* YBrCl2 [P1]: HSE06+D3(BJ) atomic volume 30.7 Å^3/atom
* Mg6SSe5 [C2/m]: DFT (PBEsol) atomic volume 19.8 Å^3/atom